DFT results

r²SCAN run on Pd4Ag2ZnHg (space group Pmma), 2 + 2 superlattice finished: mean interatomic distance between mercury and its 8 nearest neighbouring atoms = 2.760 Å